We ran HSE06 on Os incorporated on the Al sublattice (Os_{Al}) in AlN (aluminium nitride) (charge -1, spin 1, about C3v symmetry, nucleus: N with 4 Al at 1.86 to 1.90 Å, 4.79 Å from the atom with the most spin, mean of 6 alike) and found that its ¹⁴N isotropic hyperfine coupling constant is 1.39 MHz, its ¹⁴N anisotropic hyperfine constant b (A∥ = a + 2b) is 0.20 MHz, its ¹⁴N quadrupole coupling constant e²qQ/h is -0.42 MHz, its asymmetry of the EFG tensor is 0.04, its Voronoi atomic spin population ρ is 0.006 electrons and its Ns↑ − Ns↓ in the atom's PAW sphere is 0.001 electrons.